DFT results

compound & symmetry & method & result & measured \\
\hline
Na$_3$Mn$_5$Ge$_6$O$_{20}$ & P$\bar{1}$, #2 & r2SCAN+U & crystal density 4.49 g cm⁻³; ΔE vs. competing phases -11 meV per atom & - \\
HfTe$_4$ & P4/mcc, #124 & HSE06 & crystal density 7.20 g cm⁻³; ΔE vs. competing phases 30 meV per atom & - \\
defect chalcopyrite MnGa$_2$S$_4$ & - & r2SCAN+rVV10 & crystal density 3.57 g cm⁻³; ΔE vs. competing phases -16 meV per atom; cohesive energy (E$_{coh}$) 4.04 eV/atom & MnGa2S4 (α, C2/c): density 3.6 g/cm³ (X-ray density) \\
Ru3Si & P4/mmm & r²SCAN & crystal density 10.59 g cm⁻³; ΔE vs. competing phases 77 meV per atom; cohesive energy (E$_{coh}$) 6.13 eV/atom; DOS at the Fermi level 0.61 per eV per atom & - \\
Pb3SnTe4 & P4/mmm & r²SCAN & crystal density 7.57 g cm⁻³; ΔE vs. competing phases 5 meV per atom; cohesive energy (E$_{coh}$) 3.04 eV/atom & - \\
GdB$_2$ & P6/mmm, #191 & r²SCAN & crystal density 7.96 g cm⁻³; ΔE vs. competing phases 64 meV per atom; cohesive energy (E$_{coh}$) 5.99 eV/atom; DOS at the Fermi level 0.42 per eV per atom & density 7.96 g/cm³ (AlB2 type, calculated from lattice constants) \\
NaAg$_7$Cd$_4$Ge$_4$S$_{16}$ & P1, #1 & r²SCAN & crystal density 4.54 g cm⁻³; ΔE vs. competing phases 8 meV per atom; cohesive energy (E$_{coh}$) 3.26 eV/atom & - \\
Ba2PtCu & Amm2 & r²SCAN & crystal density 7.20 g cm⁻³; ΔE vs. competing phases 75 meV per atom; cohesive energy (E$_{coh}$) 3.88 eV/atom; DOS at the Fermi level 0.64 per eV per atom & - \\